Calculated properties

Formula & Symmetry & System & Theory & Result & expt. \\
\hline
RuY$_3$Sb$_4$ & R$\bar{3}$m & - & r2SCAN+rVV10 & mean atomic volume 26 Å^3/atom & - \\
NiCe & Fd$\bar{3}$m & nonmagnetic calculation & r²SCAN & ΔE$_f$ -0.4 eV/atom & NiCe (CrB type, Cmcm): formation enthalpy = -60.6 kJ/mol \\
AlNi$_4$PSe$_4$ & P$\bar{3}$m1 & nonmagnetic calculation & r2SCAN+rVV10 & crystallographic density D$_x$ 5.92 g/cm^3; cohesive energy 4.28 eV/atom; total density of states (TDOS) at E$_F$ 0.498 per eV per atom & - \\
MoMn$_3$N$_4$ & Pnma & - & r²SCAN & mean atomic volume 13 Å^3/atom & - \\
GaLi$_2$Ge(01$\bar{1}$2) surface & P$\bar{3}$m1 & - & GGA-PBEsol & surface energy γ 0.6 J/m^2 & - \\
CaSiO3 & P21/m & - & r²SCAN & ΔE$_f$ -3.2 eV/atom & CaSiO3 (wollastonite, P-1): formation enthalpy = -1633.2 kJ/mol (298 K) \\
α-Sr2CrO4 & I4/mmm & - & r²SCAN & ΔE$_f$ -2.8 eV/atom & - \\
CaIn$_2$O$_4$ (calcium indium oxide) & Cmcm & nonmagnetic calculation & r²SCAN & mean atomic volume 13 Å^3/atom & - \\
Mo$_2$C (molybdenum hemicarbide) & I4$_1$/amd & - & r²SCAN & theoretical band-gap energy 0.0 eV & MoC0.5 (alloy, β, hexagonal, P63/mmc): band gap = 0 eV (a metal, no gap) \\
Zr6MnRu3Al2O2 & R-3m & (0001) surface & r²SCAN & surface energy γ 2.0 J/m^2 & - \\
AlPON$_2$(010) surface & C2/c & - & r²SCAN & surface energy γ 1.4 J/m^2 & - \\
BaVS3 & Cmcm & j: 1.0, double counting: following, bands: r2scan, kelvin: 600 & r2SCAN+DMFT at 600 K with J = 1 eV, paramagnetic & theoretical paramagnetic-phase band gap from dynamical mean-field theory 0.0 eV; max. long-lived local moment m$_z$ (DMFT, PM phase) 1.16 μ_B; largest unscreened (instantaneous) local moment along one axis within DMFT 2.02 μ_B & - \\
Pa$_3$LaO$_4$ & Pm$\bar{3}$m & - & r²SCAN & shear modulus G 93 GPa; Young's modulus E 239 GPa & - \\
HgTeS$_3$ & P2$_1$/c & - & r²SCAN & mean atomic volume 27 Å^3/atom & - \\
NaSrNbVO6 & I4122 & (102) surface & r²SCAN & surface energy γ 1.1 J/m^2 & - \\
Ba5CAs2 & P21 & - & r²SCAN & net spin moment 0.0 μB per atom & - \\
FeF$_3$ (ferric fluoride) & P2$_1$/m & (100) slab & r2SCAN+U & surface energy γ 0.6 J/m^2 & - \\
V$_3$Nb$_8$N$_{12}$ & P$\bar{3}$1m & double counting: fixed, bands: pbesol, kelvin: 600 & PBEsol+DMFT at 600 K with a fixed double counting & share of the density of states projected onto magnetic ions at the poorer gap edge in dynamical mean-field theory (0 if there is no gap or a wide band sets it) 0.00 % & - \\
Mo$_3$Fe$_7$O$_{18}$ & Cmmm & - & r2SCAN+U & ΔE$_f$ -1.7 eV/atom & - \\
WSnSr$_2$O$_6$ & P6$_3$/mcm & - & r²SCAN & theoretical band-gap energy 2.1 eV & - \\
NbZnF$_6$ & P$\bar{1}$ & - & r²SCAN & net spin moment 0.0 μB per atom & - \\
CoCsO$_2$ & C2/c & - & r2SCAN+U & net spin moment 0.3 μB per atom & - \\
Ag$_3$V$_4$Ba$_3$ & Pmma & - & r²SCAN & largest atom-resolved magnetic moment 1.93 μ_B; μ$_{0M}$ 0.00 T; abs(P(E$_F$)) 0.00 %; FM stabilisation energy against the most favourable competing order -88 meV per magnetic atom & - \\
CoSi2P4 & C2 & - & r²SCAN & compression modulus 110 GPa & - \\
γ-Be$_2$BO$_3$F & - & - & HSE & theoretical band-gap energy 8.2 eV & - \\
HfGe5 & Cmcm & no spin & r²SCAN & crystallographic density D$_x$ 7.31 g/cm^3; cohesive energy 4.38 eV/atom; total density of states (TDOS) at E$_F$ 0.181 per eV per atom & - \\
HfMnBi$_2$S$_6$ & P2$_1$/c & - & r2SCAN+rVV10 & crystallographic density D$_x$ 6.11 g/cm^3; energy relative to competing phases 28 meV atom⁻¹; cohesive energy 4.33 eV/atom & - \\
Hf2GeO2 & P-1 & - & r²SCAN & mean atomic volume 14 Å^3/atom & - \\
RuBiO$_4$ & P1 & - & HSE & mean atomic volume 13 Å^3/atom & - \\
SnPb$_3$AuKRbCs & P2$_1$/m & - & G₀W₀@r2SCAN (with r2SCAN's spin-orbit coupling added) & theoretical E$_g$^dir (G0W0+SOC) 1.19 eV; lowest direct bandgap relative to the fundamental bandgap (one-shot GW with spin-orbit interaction) 0.04 eV & - \\
Mn$_3$BaS$_4$ & P2/c & - & r²SCAN & ΔE$_f$ -1.4 eV/atom & - \\
Ru$_2$MnO$_6$(110) surface & P4$_2$/mnm & - & r²SCAN & surface energy γ 1.2 J/m^2 & - \\